Calculated properties

Calculations on P substituting for Al at the Σ3 (112)[1-10] symmetric tilt grain boundary in L12 Al3Sc (substituting for Al 1.8 Å from the boundary plane, one solute atom per 1.64 nm²) with r2SCAN (remark: not checked against measurements) yield an E_seg relative to a substitutional site in bulk Al₃Sc (negative if bound) of -0.50 eV.

Calculations on non-crystalline Cu₆₅C₃₅ (melt-quenched) with PBEsol (remark: some light atoms bonded to each other; not fully relaxed; a learned potential made the glass) yield a ρ of 6.74 g cm⁻³.

Calculations on the reaction Al(Me-amd)(CH3)2* → Al(CH3)2* + Me-amd* on Rh(111) (Me-amd: N,N'-dimethylacetamidinate) with harmonic transition-state theory on optB88-vdW//rev-vdW-DF2 (remark: the same calculation in rev-vdW-DF2 missed its lab check on barriers) yield a log10 k_fwd (s⁻¹) at 200 °C of 10.1, a log10 k_fwd (s⁻¹) at 300 °C of 10.7, a log10 k_fwd (s⁻¹) at 400 °C of 11.2, a log10 of the site-normalized backward rate constant in s⁻¹ at unit coverages, 300 °C of 9.6 and a log10 γ at 300 °C, γ = reaction probability per gas-surface collision of 0.0.

With rev-vdW-DF2, we obtain for the reaction Ti(CH3CH(CH3)O)(CH3C(CH3)O)* → Ti(CH3CH(CH3)O)* + CH3C(CH3)O* on N/Ti-terminated TiN(100) (remark: this method missed its lab check) an activation energy from the adsorbed reactant of 2.58 eV.